InP(110) at zero adsorbate coverage, etch step *In + *PH2 + HCl(g) → *In-Cl + PH3(g) (HCl turning PH2 into PH3; once the site has reacted with 2 HCl), surface area of 1.47 nm² per cell; r2SCAN+rVV10 (remark: the reference surface relaxed to a lower form); r(In-Cl) at the TS, bond formed: 2.84 Å; r(P-H) at the TS, bond formed: 1.80 Å; chlorine-hydrogen distance in the transition-state geometry, for the bond that breaks: 1.50 Å; r‡(P-In), shorter of two cleaved bonds: 2.54 Å; P-In distance at the transition state, a bond that the reaction breaks, longer of two: 4.21 Å; minimum possible magnitude of the TS imaginary frequency: 246 cm-1